DFT results

La8P4SSe2 (C2/m), uniaxial strain ε = -0.8% along [010] / MACE-MPA-0 (machine-learned potential) / energy relative to the unstrained cell: 0.788 meV/atom / uniaxial stress, positive in tension: -1.105 GPa
laitakarite (Bi4Se3), (10-10)-plane biaxial strain: +2% / CHGNet 0.3.0+D3(BJ) (machine-learned potential) / energy relative to the unstrained cell: -1.778 meV/atom / mean in-plane stress, positive in tension: -0.734 GPa
wurtzstannite CdCu2GeS4, uniaxial strain ε = +1.6% along [001] / PET-OMAD-S (machine-learned potential) / energy relative to the unstrained cell: 1.654 meV/atom / uniaxial stress, positive in tension: 1.726 GPa
WMoIr2Co4 (Amm2), -0.5% biaxial strain in the (001) plane / MACE-MPA-0 (machine-learned potential) / energy relative to the unstrained cell: 1.173 meV/atom / mean in-plane stress, positive in tension: -2.967 GPa
AgBaFeNaO8V2 (P3m1), (0001)-plane biaxial strain: -1% / HSE06 / energy relative to the unstrained cell: 1.726 meV/atom / mean in-plane stress, positive in tension: -1.899 GPa
Pt7Cu (Fm-3m), +2% biaxial strain in the (001) plane / PET-OMat-S (machine-learned potential) / energy relative to the unstrained cell: 5.620 meV/atom / mean in-plane stress, positive in tension: 2.907 GPa
CuO6Sr2W (I4/m), (100)-plane biaxial strain: +0.75% / CHGNet 0.3.0 (machine-learned potential) / energy relative to the unstrained cell: 0.701 meV/atom / mean in-plane stress, positive in tension: 1.153 GPa
Al5Ir3Pt2 (P4/mmm), (001)-plane biaxial strain: +1% / PBEsol (remark: doubtful) / energy relative to the unstrained cell: 1.948 meV/atom